Crystal, Space group, System, Theory, Remark, Log10 of the vacancies per host atom needed to trap half of the I (100 °C), Log10 of the vacancies per host atom needed to trap half of the I (400 °C), Log10 of the vacancies per host atom needed to trap half of the I (800 °C)
dititanium nitride (Ti2N), P42/mnm, I bound to the Ti vacancy, r²SCAN+rVV10 on rescaled r²SCAN geometries, "not checked against measurements; the lowest interstitial has a host atom off its site, which may take a high barrier to reach; in the undisturbed crystal it would dissolve less, bind to vacancies more strongly and perhaps move faster; the small cell strains the interstitial, raising its energy", -75.4, -42.0, -26.5